vdW-DF2 predicts that SiH3Cl adsorbed on bare TiN(100) (coverage 0.86 per nm², reacted: split into SiH3 (on N and Ti) and Cl (on Ti), 1 Si-Cl bond opened) (remark: the same calculation in r2SCAN+rVV10 missed its lab check; other products may be lower) has a ΔE_ads, reactive, from the gas phase (exothermic < 0) of -1.02 eV.
DFT-LDA predicts that antipolar orthorhombic (Pbca) Hf0.5Zr0.5O2 with La on 6.25% of the cation sites and compensating vacancies on 1.56% of the O sites (clamped to the polar phase's (111) plane at -2% biaxial strain, in its own lowest orientation, one quasi-random Hf15Zr15La2O63 cell) (remark: not checked against measurements) has a shortest cell edge in the pseudocubic setting of 4.959 Å, a middle pseudocubic lattice parameter of 5.017 Å and a longest edge of the pseudocubic cell of 5.184 Å.
r2SCAN molecular dynamics predicts that one impact of a neutral 14.3 eV Xe atom on adsorbate-free Pt(111) (incidence angle 45° from the surface normal, impact parameters 0.89 and 1.11 Å to two top-layer Pt atoms, slab at 0 K, depth measured from the topmost host atom, positive inward) (remark: one trajectory, not a mean) has a substrate kinetic energy Ek at 87.8 fs of 2.63 eV, a substrate kinetic energy Ek at 95.7 fs of 5.48 eV, a substrate kinetic energy Ek at 140.4 fs of 4.09 eV, a substrate kinetic energy Ek at 182.4 fs of 3.05 eV, a substrate kinetic energy Ek at 203.4 fs of 3.45 eV and a substrate kinetic energy Ek at 245.5 fs of 2.52 eV.
ωB97M-V//ωB97X-D3(BJ) gives the gas-phase Cl-loss channel [TiCl(NH₃)]⁺ → [Ti(NH₃)]⁺ + Cl (remark: not checked against measurements) a dissociation energy D_0 of 4.28 eV.
r2SCAN+rVV10 gives aluminum–cerium co-doped tetragonal ZrO₂ (P42/nmc), on 6.25% and 3.12% of cation sites respectively, with 1.56% of O sites vacant as compensation (fully relaxed, single Zr₂₉Al₂CeO₆₃ SQS) (remark: the tetragonal cell is distorted, and is tetragonal only on average) a density of 5.910 g/cm3 and an effective phonon frequency of the polar modes of 241 cm⁻¹.
PBE0-D3(BJ)//ωB97X-D3(BJ) gives the reaction GeI(g) → Ge(g) + I(g) (remark: not checked against measurements; an atom's spin-orbit lowering may be too small) an energy required to break the bond at T = 0 K of 2.98 eV.
B2GP-PLYP-D3(BJ)//ωB97X-D3(BJ) predicts that the gas-phase dissociative electron attachment e⁻ + Hnacnac → CH3NHC(CH2)CHC(CH3)NCH3⁻ + H (parent molecule: N,N'-dimethyl-2,4-pentanediimine (enamine)) (remark: not checked against measurements) has a 0 K thermochemical threshold energy of 2.42 eV.
r2SCAN+rVV10 predicts that Mg-Ta co-doped wurtzite AlN with 16.7% Mg and 8.33% Ta on the cation sites ((0001) film, -1% epitaxial strain, one Al₃₆Mg₈Ta₄N₄₈ SQS supercell) (remark: not checked against measurements) has a cell parameter a of 3.148 Å and a unit-cell edge c of 5.062 Å.
HSE06 on r2SCAN geometries predicts that an In atom (bonded to 5 O at 2.03 to 2.54 Å) in a-InGaZnO₄ at a low density of 5.24 g/cm³ (quenched, defect-free, sample ID 8) (remark: such values missed their lab check, which had only other elements; a learned potential made the glass) has a ¹¹⁵In NMR quadrupolar coupling parameter C_Q of -279 MHz.
TASK gives a stack of pseudomorphic GaP on Si(001) (interface #2) (remark: the same calculation in HSE06 missed its lab check) a valence band offset (VBM of Si less that of GaP) of 0.85 eV.
B2GP-PLYP-D3(BJ)//ωB97X-D3(BJ) predicts that the gas-phase bond fission of MoCl₂I yielding MoCl₂ + I (remark: not checked against measurements) has an energy required to break the bond at T = 0 K of 2.78 eV.
PBEsol on HSE06 geometries predicts that a Si dangling bond (backed by three O) (charge 0; spin moment 1 μB; 4.3 Å into the amorphous SiO2 from the interface; nearest its centre are Si at 0.0 Å, O at 1.6 Å and O at 1.6 Å) in a stack of (110)Si/SiO₂ structure (remark: atoms' shifts narrowly missed their lab check; one small model of the interface) has an initial-state O 1s binding energy shift due to the defect, for a single atom 3.5 Å from the defect centre of 0.01 eV, a mean defect-induced chemical shift of the oxygen 1s binding energy (initial state, 2 atoms at 3.7 Å from the defect centre) of 0.01 eV, an initial-state O 1s binding energy shift due to the defect, for a single atom 3.8 Å from the defect centre of 0.00 eV, an initial-state O 1s binding energy shift due to the defect, for a single atom 3.9 Å from the defect centre of 0.01 eV, a mean defect-induced chemical shift of the oxygen 1s binding energy (initial state, 2 atoms at 4.0 Å from the defect centre) of 0.01 eV and an initial-state O 1s binding energy shift due to the defect, for a single atom 4.1 Å from the defect centre of 0.00 eV.
ωB97X-D3(BJ) predicts that gaseous NbOCl⁻ (quartet, anion of: chlorooxoniobium) has a harmonic wavenumber of normal mode 1 of 3 in order of increasing frequency of 124 cm⁻¹, a harmonic wavenumber of normal mode 2 of 3 in order of increasing frequency of 309 cm⁻¹ and a harmonic wavenumber of normal mode 3 of 3 in order of increasing frequency of 950 cm⁻¹.
r2SCAN+rVV10 gives hexamethyldisilazane adsorbed on Cu(111) (clean surface) (0.88 nm² periodic slab model) (remark: crowded by its periodic images) an adsorption-induced dipole moment per cell, positive if its positive end points away from the surface of 0.25 e Å, a work function change upon adsorption of -0.49 eV, a shift in the adsorption energy due to zero-point vibrations of -0.06 eV and a molar entropy of adsorption (harmonic) at 250 °C and 1 bar of -157 J/(mol K).
harmonic transition-state theory on optB88-vdW//rev-vdW-DF2 gives the reaction CH3N(CH)CH2* → CH3N(CH)CH* + H* on Al/Ir-terminated IrAl(110) (remark: the same calculation in rev-vdW-DF2 missed its lab check on barriers) a lg(k_fwd/s⁻¹) at 200 °C of 3.8, a lg(k_fwd/s⁻¹) at 300 °C of 5.4, a lg(k_fwd/s⁻¹) at 400 °C of 6.5 and a log10 of the reverse reaction rate per site in s⁻¹ at unit coverages and 300 °C of 2.1.
r2SCAN+rVV10 gives one Ru atom on a perfect, vacancy-free 1T-SnS₂ ML sheet (freestanding) (at the first-order saddle point of the penetration path) an out-of-plane distance from the center plane of the sheet of 0.98 Å, an atoms-in-molecules (AIM) charge on Ru of 0.01 e, an atomic moment of ruthenium by Hirshfeld analysis of 0.90 Bohr magnetons, a total spin magnetic moment of 2 Bohr magnetons, a distance of closest approach between Ru and S atoms of 2.08 Å and a distance of closest approach between Ru and Sn atoms of 2.52 Å.